Simulation summary

Crystal; Method; Remark; Result
isolated Ag adatom at the A step of stepped Au(111) (square microfacet); RPBE; the same calculation in r2SCAN+rVV10 missed its lab check on barriers; "hopping barrier on the upper terrace 0.088 eV; hopping barrier along the step's foot 0.312 eV; barrier for descending the step by a hop, from its upper edge 0.232 eV; Ehrlich-Schwoebel barrier by a hop (descent saddle less terrace saddle) 0.073 eV; barrier for descending the step by exchange, from its upper edge 0.259 eV; Ehrlich-Schwoebel barrier by exchange (descent saddle less terrace saddle) 0.100 eV"
single Zr adatom at a close-packed step of W(110); r²SCAN+rVV10; "this method missed its lab check on barriers; the slab's magnetism may be an artefact"; "hopping barrier on the upper terrace 0.473 eV; hopping barrier along the step's foot 0.586 eV; barrier for descending the step by a hop, from its upper edge 1.740 eV; Ehrlich-Schwoebel barrier by a hop (descent saddle less terrace saddle) 1.715 eV; barrier for descending the step by exchange, from its upper edge 1.803 eV; Ehrlich-Schwoebel barrier by exchange (descent saddle less terrace saddle) 1.779 eV"
isolated Mn adatom at the A step of stepped Re(0001) (square microfacet); PBEsol; "the same calculation in r2SCAN+rVV10 missed its lab check on barriers; functionals disagree on its spin"; "hopping barrier on the upper terrace 0.032 eV; hopping barrier along the step's foot 0.591 eV; barrier for descending the step by a hop, from its upper edge 0.406 eV; Ehrlich-Schwoebel barrier by a hop (descent saddle less terrace saddle) 0.474 eV; barrier for descending the step by exchange, from its upper edge 0.585 eV; Ehrlich-Schwoebel barrier by exchange (descent saddle less terrace saddle) 0.653 eV"
a single Co adatom at a close-packed step of Ta(110); RPBE; "the same calculation in r2SCAN+rVV10 missed its lab check on barriers; functionals disagree on its spin"; "hopping barrier on the upper terrace 0.501 eV; hopping barrier along the step's foot 0.477 eV; barrier for descending the step by a hop, from its upper edge 1.221 eV; Ehrlich-Schwoebel barrier by a hop (descent saddle less terrace saddle) 0.733 eV; barrier for descending the step by exchange, from its upper edge 0.712 eV; Ehrlich-Schwoebel barrier by exchange (descent saddle less terrace saddle) 0.225 eV"
adsorbed Zn monomer at a type-B step (triangular microfacet) on Rh(111); PBEsol; the same calculation in r2SCAN+rVV10 missed its lab check on barriers; "hopping barrier on the upper terrace 0.113 eV; hopping barrier along the step's foot 0.365 eV; barrier for descending the step by a hop, from its upper edge 0.422 eV; Ehrlich-Schwoebel barrier by a hop (descent saddle less terrace saddle) 0.325 eV; barrier for descending the step by exchange, from its upper edge 0.679 eV; Ehrlich-Schwoebel barrier by exchange (descent saddle less terrace saddle) 0.583 eV"
adsorbed Ag monomer at a type-B step (triangular microfacet) on Pt(111); RPBE; "the same calculation in r2SCAN+rVV10 missed its lab check on barriers; the program warned about an electronic state"; "hopping barrier on the upper terrace 0.089 eV; hopping barrier along the step's foot 0.229 eV; barrier for descending the step by a hop, from its upper edge 0.254 eV; Ehrlich-Schwoebel barrier by a hop (descent saddle less terrace saddle) 0.149 eV"